First-principles data

r²SCAN predicts that AuPd2CuSn2 in P3m1 (+1% uniaxial strain along [1-100]) (remark: doubtful: the cells may differ in a second way, such as a distortion that only some of them made, so their differences needn't come from the stated change) has a minimum distance from Cu to its nearest neighbors of 2.639 Å.